AgSrSi (I-4m2, tetragonal); r²SCAN; formation energy per atom -0.36 eV/atom
ordered Mg<sub>0.5</sub>Zn<sub>0.5</sub>O (R-3m, rhombohedral); GGA-PBEsol; ΔE (vs. P4/mmm phase) 4.67 meV per atom
In4GaP2Sb3 (R3m); PET-OMat-S (machine-learned potential); volume per atom 31.1 Å3/atom
Ti<sub>3</sub>ZrHf<sub>2</sub>N<sub>6</sub> (C2/m, monoclinic), external pressure of 12 GPa; HSE06; average DOS within approximately ±0.4 eV of the Fermi level 0.301 states/eV per atom
NbWTa<sub>2</sub>C<sub>2</sub> (Pm, monoclinic); GGA-PBEsol; average DOS within approximately ±0.2 eV of the Fermi level 0.355 states/eV per atom; G<sub>VRH</sub> 151.2 GPa; Young's modulus (Voigt–Reuss–Hill average) 383.5 GPa; intraband plasma frequency ω<sub>p</sub> (isotropic average) 4.639 eV; ρ × λ (directional average) 13.34 10⁻¹⁶ Ω m²; Poisson's ratio from the Hill-averaged bulk and shear moduli 0.268
OsHBr<sub>6</sub> (C2/m, monoclinic), external pressure of 2 GPa; r²SCAN+SOC; net spin moment 0.00 μB per atom
Ni<sub>3</sub>Mg<sub>2</sub>Si Laves phase; PBEsol+DMFT; largest screened d-shell local moment in the paramagnetic phase 0.037 μ_B; largest instantaneous d-shell magnetic moment 0.927 μ_B; quasiparticle mass enhancement factor m*/m<sub>b</sub> 1.224
TaScSr<sub>2</sub>O<sub>6</sub> (P4/mmm, tetragonal); GGA-PBEsol; G<sub>VRH</sub> 98.98 GPa; Young's modulus (Voigt–Reuss–Hill average) 247.2 GPa; elastic stiffness coefficient c<sub>11</sub> 281.4 GPa; elastic stiffness coefficient c<sub>12</sub> 119.1 GPa; elastic stiffness coefficient c<sub>13</sub> 80.10 GPa
ZnSrO<sub>2</sub> (P3<sub>1</sub>21, trigonal); GGA-PBEsol; compression modulus 101 GPa
Co<sub>4</sub>IrNi<sub>3</sub> (C222, orthorhombic); PET-OMat-S (machine-learned potential); G<sub>VRH</sub> 97.01 GPa; Young's modulus (Voigt–Reuss–Hill average) 246.1 GPa; highest Γ-point phonon frequency of the simulation cell 259.9 cm-1; formation energy referenced to the I41/amd phases of IrCo and NiCo 12.72 meV per atom; Poisson's ratio from the Hill-averaged bulk and shear moduli 0.268; longitudinal wave velocity of the polycrystalline aggregate 5.278 km s⁻¹
Zr<sub>3</sub>As<sub>2</sub>O<sub>3</sub> (Cmcm, orthorhombic); HSE06; calculated lowest direct bandgap 0.870 eV; hole eff. mass (directional harmonic avg.) 0.799 m_e
In<sub>4</sub>GaP<sub>2</sub>As<sub>3</sub> (Imm2, orthorhombic), +2% equibiaxial strain in (001); r²SCAN; energy difference ΔE with respect to the unstrained lattice 5.688 meV per atom; mean in-plane stress σ<sub>∥</sub> (positive = tensile) 1.702 GPa